Calculated properties

| compound | case | theory | remark | vertical EA [eV] | EA_ad [eV] | VDE of the anion [eV] |
|---|---|---|---|---|---|---|
| gaseous Co(EtCp)F | name: (ethylcyclopentadienyl)fluorocobalt | ωB97M-V//ωB97X-D3(BJ) | not checked against measurements | 1.04 | 1.19 | 1.21 |